Simulation summary

When Mg4HfSn4GeF30 [P1] is calculated with r²SCAN, the theoretical density is 4.17 g/cm³, the decomposition energy (negative if stable) is 32 meV atom⁻¹ and the atomization energy per atom is 4.60 eV atom⁻¹.